* an N vacancy with added O near the interface of SiO2 on Si3N4, 1.8 Å into the amorphous Si3N4 from interface 1: TASK (remark: one site in one model; shallow levels aren't counted) stable charge with the Fermi level at the VBM of amorphous Si3N4 1 e, stable charge with the Fermi level at the CBM of amorphous Si3N4 -1 e